Computed values

polar orthorhombic (Pca21) Hf0.5Zr0.5O2 with Zn on 6.25% of the cation sites and compensating vacancies on 3.12% of the O sites, stress-free, one quasi-random Hf15Zr15Zn2O62 cell, uniform polarization reversal with the polar and spacer layers swapping roles / r²SCAN+rVV10 (remark: this method missed its lab check; real films switch at far lower fields) / ideal coercive field from the steepest point of the switching energy profile, forward: 9.5 MV/cm / E_c (intrinsic, max. path slope, backward): 4.4 MV/cm
CaPd5 (P6/mmm, no. 191) / RPBE (remark: not checked against measurements) / ρλ along the a axis at constant λ: 12.7 ×10⁻¹⁶ Ω m² / resistivity–mean free path product for transport along c, constant-λ approximation: 6.97 ×10⁻¹⁶ Ω m² / direction-averaged ρ₀λ product (constant mean free path approximation): 9.96 ×10⁻¹⁶ Ω m²
the reaction MoCp(CO)2(NO)(g) + 3/2 O2(g) → Mo(s) + HCN(g) + 6 CO(g) + 2 H2(g) / CCSD(T) with measured sublimation enthalpies / change in enthalpy on reaction, ΔH, at 298 K: -3.51 eV
TiO2:Mg (rutile, 1 Mg_Ti + 1 V_O in 8 f.u.), most stable configuration found, (110)-oriented film pseudomorphic on RuO2, P1 symmetry / PBEsol (remark: not checked against measurements; for one orientation of the dopants) / elastic strain energy relative to the stress-free state: 56.3 meV per formula unit / mean of the two in-plane principal stresses (tension taken as positive): 0.0 GPa / in-plane strain ε_∥ applied via the basal lattice parameter (> 0 for tension): -3.11 % / in-plane misfit strain from the c lattice constant (tensile positive): 4.05 %
WSi2 (I4/mmm), La on W's site, rich limits set by the pure elements or spontaneous vacancies, ignoring other compounds / optB86b-vdW on r²SCAN geometries (remark: not checked against measurements; may not be converged with the cell's size) / dissolution energy of La from bulk La (W-rich): 5.52 eV / dissolution energy of La from bulk La (Si-rich): 4.60 eV
cubic boron arsenide, F on the As site, q = +1, spin 1/2, with off-center relaxation of F, defects at 1×10²⁶ m⁻³, phonon-electron scattering omitted / r²SCAN + T-matrix and Boltzmann transport (remark: this method missed its lab check on dopants that give free carriers; leaves out scattering by the defect's spin or reorientation) / average defect scattering rate of 1.5 THz phonons from mass contrast alone: 0.12 ns⁻¹ / average defect scattering rate of 2 THz phonons from mass contrast alone: 0.36 ns⁻¹ / average defect scattering rate of 3 THz phonons from mass contrast alone: 1.8 ns⁻¹ / average defect scattering rate of 4 THz phonons from mass contrast alone: 6.1 ns⁻¹ / average defect scattering rate of 6 THz phonons from mass contrast alone: 36 ns⁻¹ / average defect scattering rate of 8 THz phonons from mass contrast alone: 58 ns⁻¹
amorphous Al2O3 surface with an OH density of 7.2 nm⁻², MoO2Cl2 adsorbed on a full inhibitor layer of dichlorodimethylsilane (bound by SiMe2Cl2 + H* → SiC2H6Cl* + HCl; 3.6 per nm²), in-plane cell area 1.11 nm² / ωB97M-V//r²SCAN+rVV10 (remark: not checked against measurements; one patch of a glass that a learned potential made; the slab has a lower form) / adsorption energy for molecular (undissociated) adsorption, negative if favourable: -0.47 eV
hafnium orthosilicate (HfSiO4) (I41/amd, no. 141), Ga at an interstitial site, most stable configuration on the diffusion path / PBEsol (remark: not checked against measurements) / lowest principal elastic dipole moment at charge +3 and E_F = E_v (positive sign: defect expands the lattice): 11.6 eV / elastic dipole P_mid (intermediate eigenvalue, positive for outward expansion of the crystal), charge +3, E_F = VBM: 12.7 eV / largest principal value of the elastic dipole tensor in charge state +3 with the Fermi level at the VBM (positive for lattice expansion): 21.6 eV
gas-phase dissociative electron attachment e⁻ + WCl5(NCMe) → WCl4(NCMe)⁻ + Cl, NCMe: acetonitrile / PBE0-D3(BJ)//ωB97X-D3(BJ) (remark: not checked against measurements) / 0 K thermochemical limit for the reaction: 0.78 eV
Cl adsorbed on free-standing single-layer 2H-MoSe2 / rev-vdW-DF2 (remark: not checked against measurements) / defect formation energy in the neutral charge state, with the chemical potential set by Cl2 gas: 0.26 eV
otherwise H-covered Si(110), band of the twist of SiH2 bonded to Ge and Si (mixed with the rock of SiH3 bonded to Si; one mode per cell) at the reacting site after the step Si2H6(g) → Si2H5* + H* (at two bonded surface atoms (bare Ge and bare Ge)), 1.3 nm² cell / r²SCAN+rVV10 (remark: the product may have lower forms) / harmonic wavenumber: 702 cm⁻¹ / harmonic vibrational frequency upon H-to-D isotopic substitution: 509 cm⁻¹
beta-silicon nitride (P63/m, no. 176), N on the Si site, total magnetization (μB): 1 for q = 0, 0 for q = -1, metastable minimum for q = -1 / DD-r²SCAN (remark: from an extrapolated curve; such barriers missed their lab check, and real ones can be far lower) / classical hole trapping barrier from configuration-coordinate potential energy curves, defect charge -1 before capture: 2.06 eV